Simulation summary

formula & space group & system & functional & remark & result \\
\hline
gaseous MnCp(CO)(SMe2) & - & name: carbonyl(cyclopentadienyl)(dimethyl sulfide)manganese & ωB97M-V//ωB97X-D3(BJ) & not checked against measurements; a ground state's spin is unsure & AIE 5.46 eV \\
gaseous SbCl & - & name: antimony monochloride & binary-encounter-Bethe (BEB) theory on Hartree-Fock orbitals with an ωB97M-V threshold & this method missed its lab check & peak electron-impact total ionization cross section (TICS) 8.24 Å² \\
monoclinic Ga$_2$O$_3$ & - & C$_{\mathrm{O}}$–H$_{\mathrm{i}}$ center, on the O site with 3 Ga neighbours at a mean 1.91 Å, net spin 1 μB at charge 0 and 0 μB at charge -1 & DD-r²SCAN + one-dimensional multiphonon theory with HSE06 coupling & one charge is never the lowest (negative U); the host also self-traps holes; from an extrapolated curve; other routes probably dominate; such values missed their lab check badly, and real capture can be far faster & hole capture cross section by direct multiphonon emission at 300 K for the defect in charge state -1 1.7e-23 cm² \\
elementary step CF$_3$C(O)$_2$CC(CF$_3$)O* + * → CF$_3$C(O)CC(CF$_3$)O* + O* on Ir(100) & - & - & harmonic transition-state theory on rev-vdW-DF2 & this method missed its lab check on barriers & log10 of the forward rate constant in s⁻¹ at 200 °C 11.0; log10 of the forward rate constant in s⁻¹ at 300 °C 11.4; log10 of the forward rate constant in s⁻¹ at 400 °C 11.8; log₁₀(k_−1/s⁻¹), reverse step, per site with θ = 1 for each reacting adsorbate, T = 300 °C 5.1 \\
gas-phase ligand exchange Rh(hfac)(CO)2 + SiH2I2 → RhI(CO)2 + SiH2IOC(CF3)(CHC(CF3)(O)) & - & hfac: hexafluoroacetylacetonate & r²SCAN-D4//ωB97X-D3(BJ) & not checked against measurements; the saddle lies below the separated products & enthalpy of activation at 298 K (singlet pathway, from separated reactants) 74.5 kJ/mol \\
elementary step RuCl(CO)$_3$* + AlH$_3$Cl* → RuHCl(CO)$_3$* + AlH$_2$Cl* on Al/Ru-terminated RuAl(110) & - & - & harmonic transition-state theory on optB88-vdW//rev-vdW-DF2 & the same calculation in rev-vdW-DF2 missed its lab check on barriers; further bonds break past the saddle & log10 k$_{fwd}$ (s⁻¹ per site, unit coverages) at 200 °C 8.0; log10 k$_{fwd}$ (s⁻¹ per site, unit coverages) at 300 °C 9.1; log10 k$_{fwd}$ (s⁻¹ per site, unit coverages) at 400 °C 9.8; log₁₀(k_−1/s⁻¹), reverse step, per site with θ = 1 for each reacting adsorbate, T = 300 °C 4.4 \\
cleavage of CH$_3$CH$_2$OH* into CH$_3$CH$_2$O* and H* on the (0001) face of ruthenium predosed with 1.9 chd per square nanometre & - & 1.59 nm² cell, chd: 1,3-cyclohexadiene & harmonic transition-state theory on RPBE//rev-vdW-DF2 & any barrier to entering the layer is left out & log10 of the probability of reaction per impinging gas molecule at 300 °C, provided the layer does not block it -10.6 \\
an extra W atom in hydrogenated amorphous silicon carbide (SiC:H) with 42% H & - & charge 0, mean over cells' lowest sites & PBEsol on r²SCAN geometries & not checked against measurements; the glass is a bond-switching model & solution energy relative to bulk W 2.91 eV; formation energy with μ_W set to the energy of an isolated W atom -6.24 eV \\
InAl3P4 & P-43m & Ge on P's site, an ordered alloy & HSE & not checked against measurements & luminescence band width at 300 K for capture of an electron by the defect with charge 0 0.33 eV \\
gas-phase abstraction Co(Me-amd)2 + CH3 → Co(CH3NC(CH3)NCH2)(Me-amd) + CH4 & - & Me-amd: N,N'-dimethylacetamidinate & transition-state theory with Eckart tunneling on ωB97M-V//ωB97X-D3(BJ) & not checked against measurements & log₁₀ of the rate coefficient in cm³ molecule⁻¹ s⁻¹ at 100 °C in the high-pressure limit -21.7; log₁₀ of the rate coefficient in cm³ molecule⁻¹ s⁻¹ at 200 °C in the high-pressure limit -20.1; log₁₀ of the rate coefficient in cm³ molecule⁻¹ s⁻¹ at 300 °C in the high-pressure limit -19.0; log₁₀ of the rate coefficient in cm³ molecule⁻¹ s⁻¹ at 400 °C in the high-pressure limit -18.2 \\
reconstructed a-Al$_2$O$_3$ surface with F & - & one impact of a neutral 25 eV H atom, incident along the normal, on a line that passes 1.32 Å from F 0.7 Å above the top and 1.45 Å from Al 0.5 Å below the top, slab at 0 K, at the moment of the greatest force on the projectile & r²SCAN molecular dynamics & one trajectory, not a mean; a learned potential made the glass & force on the incident particle 73.9 eV/Å; r$_{NN}$(projectile–O) 0.62 Å; depth of the projectile relative to the highest host atom (positive below, negative above) 1.00 Å; E$_k$(projectile) 11.97 eV \\
a Si vacancy near the interface of SiO2 on Si(111) & - & 8.0 Å into the Si from interface 1, at a site bonded to 4 Si & HSE & one site in one model & spin-only total magnetic moment of the supercell, charge state +2 0.00 μ_B; shortest Si-Si distance across the vacancy in charge state +2 3.82 Å \\
bilayer of CdI$_2$-type ZnBr$_2$ on ZrS$_2$ with parallel layers in AbC/BcA stacking & - & sites lettered from the bottom, anions in capitals, strained to a common lattice & HSE06-D3(BJ) on r²SCAN+rVV10 geometries & not checked against measurements & ΔV (top vacuum − bottom vacuum) 38.4 mV \\
a-InGaZnO$_4$ (6.9 OH/nm²) & - & band of the O-H stretch of hydrogen-bonded OH bonded to Ga and In (one mode per cell) at the reacting site before the step O-H* + AlMe3 → O-AlMe2* + CH4, 1.2 nm² cell & rev-vdW-DF2 & not checked against measurements; one small patch, and a learned potential made the glass & infrared intensity per cell for polarization perpendicular to the surface 7.8 km/mol \\
near-interface O vacancy with added NH, for a-HfO$_2$ on a-InGaZn$_4$O$_7$ & - & 0.6 Å into the amorphous InGaZn4O7 from interface 1 & r²SCAN & one site in one model; a metastable level in HSE06; the glass itself may hold the carrier; the passivant doesn't stay bonded at the defect; includes a wider rearrangement of the stack; an unsure charge correction; the same calculation in HSE06 missed its lab check & +5/+4 CTL referenced to the VBM of amorphous InGaZn$_4$O$_7$ 1.14 eV \\
amorphous Nb2O5 & - & reaction Nb-O + CH3OH → Nb-OCH3 + H-O of one molecule with one Nb-O bond, mean over 3 typical bonds & PBE0-D3(BJ) on r²SCAN+rVV10 geometries & barely checked against measurements; a learned potential made the glass; probably about 0.2 eV too low, to judge by coupled cluster on molecules; the search is unsure in glasses with a metal; at some sites the attacked bond doesn't fully break; the search may have missed a lower form; at some sites it includes a lasting rearrangement of the glass & saddle-point energy (isolated molecule + pristine glass taken as zero) 1.27 eV \\
Al3 Sc1 & Pm$\bar{3}$m & random substitution of aluminum by copper, 12.0 per 100 lattice sites, or 16% of the Al sites, atoms at rest, averaged over directions & PBEsol + Kubo-Greenwood & - & residual (zero-temperature) resistivity 47.6 μΩ cm; residual electrical resistivity normalized by defect concentration 4.0 μΩ cm per % of sites \\
surface step Rh(acac)(CO)$_2$* → Rh(CO)$_2$* + acac* on the rhodium (211) surface predosed with 7.9 O per nm² & - & 1.78 nm² cell, acac: acetylacetonate & RPBE//rev-vdW-DF2 & the surface itself rearranges; DFT didn't follow the whole path; the reactant is unbound in this method, so this means little & activation energy from the adsorbed reactant 1.32 eV \\
cation-codoped polar orthorhombic Hf$_{0.5}$Zr$_{0.5}$O$_2$ containing Sc (9.38% of cation sites) and V (9.38% of cation sites) & - & stress-free, one quasi-random Hf13Zr13Sc3V3O64 cell, uniform polarization reversal through the tetragonal structure & r²SCAN & not checked against measurements & polarisation switching barrier 38.9 meV per formula unit; end-point energy difference of the switching path (final minus initial) at fixed dopant arrangement -3.2 meV per formula unit; half the switched polarization along c 41.6 μC/cm2 \\
a-Al$_3$O$_3$N & - & reaction Al-O + HCl → Al-Cl + H-O of one molecule with one Al-O bond, at one 1.81 Å bond picked for a low transition state, with the attacked Al bonded to 4 O and 1 N, and the leaving O to 3 Al at angles of 102° and 130° to the bond, in the product & r²SCAN+rVV10 & a learned potential made the glass; other bonds change too; the molecule falls apart with no barrier; the attacked bond doesn't fully break & Bader charge on the attacked Al atom 2.50 e; QTAIM charge of the leaving O atom -1.52 e; net Bader charge on the reacting molecule's Cl -0.86 e; net Bader charge on the transferring H 0.63 e \\
bixbyite Sc$_2$O$_3$ & - & point defect V$_{\mathrm{O}}$, net spin 0 μB at charge +2 and 1 μB at charge +1 & HISS & such values missed their lab check & ΔE$_{rel}$ at q = +2, initial geometry q = +1 1.22 eV; Huang–Rhys factor in charge state +2, starting from the geometry of charge state +1 25; effective phonon energy at charge +2, +2/+1 configuration coordinate 43 meV; ΔE$_{rel}$ at q = +1, initial geometry q = +2 1.22 eV; Huang–Rhys factor in charge state +1, starting from the geometry of charge state +2 24; effective phonon energy at charge +1, +2/+1 configuration coordinate 44 meV \\
a-GaZnO (Ga:Zn = 5:1) & - & O atom (of a hydroxyl; neighbours Ga at 1.84 Å (which has 4 O), Zn at 2.08 Å (4 O); H at 0.981 Å; 0.98 Å from the defect) at interstitial H (charge +1; as a hydroxyl; nearest metals Ga at 2.4 Å, Zn at 2.5 Å, Ga at 3.0 Å, Ga at 3.1 Å and Ga at 3.2 Å) & LAK with a full core hole on r²SCAN geometries & such values missed their lab check; a learned potential made the glass & shift in the O K-edge absorption threshold with respect to the same atom without the defect 1.77 eV; shift of the intensity-weighted mean energy of the O K-edge absorption vs. the same atom with the defect absent 0.65 eV \\
vapor-phase abstraction reaction of Zn(C$_2$H$_5$)$_2$ with oxygen atoms producing Zn(CH$_3$CH)(C$_2$H$_5$) and OH & - & - & ωB97M-V//ωB97X-D3(BJ) & this method missed its lab check on activation energies; the saddle lies below the separated products & enthalpy barrier at 298 K with respect to the free reactants on the triplet potential energy surface -91.5 kJ/mol \\
Hf1 O2 & Pca2$_1$ & Si$_{\mathrm{Hf}}$–Zr$_{\mathrm{Hf}}$ center, charge -1, spin 1/2, about C1 symmetry, nucleus: Hf with 7 O at 2.11 to 2.25 Å, 3.28 Å from the atom with the most spin & HSE & the electron may be partly the host's own; the isotropic part lacks core polarization & isotropic component of the ¹⁷⁷Hf hyperfine tensor 10.8 MHz; ¹⁷⁷Hf anisotropic hyperfine parameter b (A∥ = a + 2b) 0.79 MHz \\
pristine Cu(111) surface & - & reaction Cl* + AlMe2* → AlMe2Cl (ligand's removal by a reducing agent's fragment; following AlMe2Cl → AlMe2* + Cl*; the grafted Al is bonded to three Cu of the surface), 0.88 nm² cell & r²SCAN+rVV10 & not checked against measurements; no saddle was found & E$_a$ from the start of the path 0.00 eV; overall activation energy, largest rise from any state to a later one, with desorption included 1.32 eV \\
Si(110)/SiO$_2$/HfO$_2$ stack & - & O vacancy (charge 0; 0.6 Å into the amorphous SiO2 from the SiO2/HfO2 interface nearest the channel's upper face; nearest its centre are Si at 1.5 Å, O at 2.2 Å and Hf at 2.3 Å) in a stack & PBEsol on HSE06 geometries & atoms' shifts narrowly missed their lab check; one small model of the interface & change in initial-state Si 2p binding energy caused by the defect at one atom 1.5 Å from its centre -0.76 eV; change in initial-state O 1s binding energy caused by the defect at one atom 2.2 Å from its centre 0.30 eV; change in initial-state Hf 4f binding energy caused by the defect at one atom 2.3 Å from its centre -0.13 eV; change in initial-state Hf 4f binding energy caused by the defect at one atom 2.4 Å from its centre 0.01 eV; change in initial-state O 1s binding energy caused by the defect at one atom 2.6 Å from its centre -0.23 eV; defect-induced O 1s core-level binding energy shift (initial-state approximation, mean of 2 atoms at 2.7 Å from the defect centre) -0.38 eV \\
gaseous ClF3 & - & name: chlorine trifluoride & binary-encounter-Bethe (BEB) theory on G0W0 levels//ωB97X-D3(BJ) & not checked against measurements & σ$_{ion}$ (total, electron impact, 200 eV) 6.03 Å²; σ$_{ion}$ (total, electron impact, 500 eV) 3.95 Å²; σ$_{ion}$ (total, electron impact, 1000 eV) 2.50 Å² \\
reaction W((CH3)3CN)2(N(CH3)2)2(g) + 3 SiH2I2(g) → WSi2(s) + 2 CH3C(CH2)CH3(g) + 2 CH3NCH2(g) + SiI2(g) + 2 NH3(g) + 4 HI(g) & - & - & rev-vdW-DF2 & this method missed its lab check, putting depositions too far uphill & reaction energy (electronic) 5.26 eV; Gibbs free energy of reaction at 200 °C and 1 bar partial pressure of each gas 0.01 eV; Gibbs free energy of reaction at 300 °C and 1 bar partial pressure of each gas -0.99 eV; Gibbs free energy of reaction at 400 °C and 1 bar partial pressure of each gas -2.00 eV \\
low quartz (SiO$_2$) & - & C$_{\mathrm{Si}}$–K$_{\mathrm{i}}$ center, charge 0, spin 1/2, about C1 symmetry, nucleus: O with 1 C at 1.31 Å and 1 Si at 1.62 Å, 1.31 Å from the atom with the most spin & r²SCAN on HSE06 geometries & in a test radical the isotropic part was over 25% off the all-electron value & isotropic part of the ¹⁷O hyperfine tensor -81.9 MHz; anisotropic ¹⁷O hyperfine coupling constant b (A∥ = a + 2b) -15.1 MHz \\
InAlP$_2$:Mg (P-4m2, [Mg] = 6.8×10²⁰ cm⁻³, 6.25% of In sites) & - & ordered alloy, periodic array of neutral dopants, at the undoped r2SCAN lattice, no spin-orbit coupling & TASK on r²SCAN geometries & not checked against measurements & number of free holes per dopant atom 1 \\
intermediate in the gas-phase ligand-exchange reaction WBr5 + AlH(CH3)2 → WHBr4 + Al(CH3)2Br & - & doublet, with both the old and the new bonds, off the path & ωB97X-V & - & W–Br distance (bond broken in the reaction) 2.76 Å; W–Br Mayer BO (bond cleaved in the reaction) 0.50; Al–H distance (bond broken in the reaction) 1.84 Å; Al–H Mayer BO (bond cleaved in the reaction) 0.24; W–H distance (bond formed in the reaction) 1.77 Å; Mayer bond order of the new W–H bond made by the reaction 0.65 \\
C & Fd$\bar{3}$m & W substituting for C at the 30° Shockley partial, Burgers vector 1/6⟨112⟩, line along ⟨110⟩, glide plane (111), core structure: glide set, with its core atoms paired along the line, one defect per 10.1 Å of line & r²SCAN & - & nearest-neighbor distance of W at the dislocation core, charge state -2 2.02 Å; Löwdin Q(W), core site, charge state -2 0.98 e; distance from the dislocation core center to the most stable site, q = -2 1.7 Å; excess Voronoi volume, in the undecorated dislocation core, of the lowest-energy site for defect charge -2 -2.7 % \\